DFT results

According to PBEsol on r2SCAN geometries, slip by 1/2[1-11] on (110) in AlNi (Pm-3m) (biaxially stretched by 2% in the plane) (remark: not checked against measurements; the energy rises all the way to the end) has a unstable stacking fault energy (also relaxed sideways) of 801 mJ/m².
According to CCSD(T)//ωB97X-D3(BJ), the gas-phase dissociative electron attachment e⁻ + CF3C≡CH → CF2CCH⁻ + F (parent molecule: 3,3,3-trifluoropropyne) (remark: not checked against measurements) has a thermochemical threshold energy at 0 K of 3.88 eV.
At the LAK ΔSCF on r2SCAN geometries level, the metal atom (of those within 4 Å) whose 1s level changes most at an O vacancy (charge +2) in amorphous In-Ga-Zn oxide (In:Ga:Zn = 5:1:6) (remark: not checked against measurements; a learned potential made the glass; some sites include a lasting rearrangement of the glass) shows a scatter (1σ) of the core-level Zn 2p binding-energy shift (over 8 sites where that is Zn) of 0.40 eV.
At the RPBE ΔSCF on r2SCAN+rVV10 geometries level, a Cl atom (bonded to Ta, and to Ti of the surface; one of 4 alike) of intact adsorbed TaCl5 on pristine TiN (100) facet (surface concentration Γ = 0.86 nm⁻²) (remark: not checked against measurements) shows a core-level Cl 2p3/2 binding-energy shift (relative to Cl bonded to Ta in gaseous TaCl5, 2.32 Å from its heavy neighbour, after adding the adsorbate-free surface's work function) of -3.55 eV.
At the LAK level, CsCl-type LaIn (Pm-3m) (r2SCAN structure) (remark: the lattice has imaginary phonons at 295 K in one or more functionals) shows a ballistic conductance per area (across the (001) plane) of 0.213 ×10¹⁵ S/m², a ballistic conductance per area (across the (110) plane) of 0.217 ×10¹⁵ S/m² and a ballistic conductance per area (across the (111) plane) of 0.213 ×10¹⁵ S/m².
At the transition-state theory on r2SCAN+rVV10 level, tricarbonyl(trimethylenemethane)ruthenium adsorbed on a full inhibitor layer of acetic acid (bound by AcOH + OH* → C2H3O2* + H2O; 3.4 per nm²) on amorphous SiO2 surface with an OH density of 4.1 nm⁻² (A = 1.45 nm², P = 10 Pa) (remark: not checked against measurements; one patch of a glass that a learned potential made; the slab has a lower form; with estimated vibrations) shows a log10 of the equilibrium fractional coverage by the intact molecule, ignoring reactions (250 °C) of -8.6.
According to ωB97M-V/SMD//B3LYP-D4, OH⁻ attack on SiH2(OSiH3)–OSiH3 (molecular model of HSQ) in water with cleavage of the Si–O bond (3 additional explicit water molecules, 1 M etchant, associative mechanism) (remark: this method missed its lab check; the change with temperature is unreliable) has a Gibbs energy barrier at 80 °C (largest rise from the reactants or any minimum reached first) of 50.8 kJ/mol and a log10 of the Eyring rate per bond in s⁻¹ (80 °C, 1 mol/L of etchant) of 5.4.
According to r2SCAN+rVV10, a gain peak (mostly the antisymmetric deformation of CH3 bonded to Si; the higher in wavenumber of 2 such) in the infrared difference spectrum (after less before, reacting groups only, field normal to the surface, 20 cm-1 line width) of the step O-H* + SiMe3Cl → O-SiMe3* + HCl on hydroxylated (-111) face of monoclinic-phase HfO2 with singly coordinated OH at 2.3 nm⁻² and bridging OH at 2.3 nm⁻² (lateral cell size 1.3 nm²) (remark: not checked against measurements; the product may have lower forms) has an infrared intensity gained (per cell, as that of one line of the same height) of 2.3 km/mol.
According to HSE06 ΔSCF on r2SCAN+rVV10 geometries, a C atom (bonded to 2 H, C and Al; one of 3 alike) of intact adsorbed AlEt3 on β-Si3N4(0001) with 6.0 NH2 and 6.0 NH per nm² (coverage 0.67 per nm²) (remark: its lab check passed, but had no case like this) has a core-level C 1s binding energy (from the vacuum level of the adsorbate-free surface, calibrated to one measured line) of 287.00 eV.
According to scalar-relativistic Hartree-Fock, a free pair of neutral oxygen and tellurium atoms (ΔE = E_pair − ΣE_atom, lowest electronic state identified) (remark: not checked against measurements) has an interaction energy (0.5 Å apart) of 853.8 eV, an interaction energy (0.6 Å apart) of 483.3 eV, an interaction energy (0.7 Å apart) of 288.5 eV, an interaction energy (0.8 Å apart) of 181.4 eV, an interaction energy (0.9 Å apart) of 117.3 eV and an interaction energy (1 Å apart) of 72.56 eV.
At the B3LYP-D4/C-PCM with 12 explicit outer waters level, the aqueous [Cu(NH3)2(OH)(H2O)2]⁺ ion (square pyramidal, doublet) shows a mean bond length from Cu to ammonia of 2.028 Å, a mean bond length from Cu to hydroxide of 1.961 Å, a mean bond length from Cu to water of 2.237 Å, a number of hydrogen bonds donated to the outer waters of 8 and a number of hydrogen bonds accepted from the outer waters of 4.
According to harmonic transition-state theory on r2SCAN+rVV10//rev-vdW-DF2, the reaction CH4* → CH3* + H* on Al-terminated θ-CuAl2(001) precovered with 4.1 CH3 per nm² (simulation cell of 1.46 nm² in the surface plane) (remark: the same calculation in rev-vdW-DF2 missed its lab check on clean surfaces' barriers; the surface itself rearranges) has a log10 of the forward rate constant in s⁻¹ (200 °C) of -6.1, a log10 of the forward rate constant in s⁻¹ (300 °C) of -3.3, a log10 of the forward rate constant in s⁻¹ (400 °C) of -1.2, a log10 of the backward rate constant in s⁻¹ (300 °C, per site at unit coverages) of -0.2 and a log10 of the reaction probability per collision from the gas (300 °C, if the layer doesn't block it) of -11.9.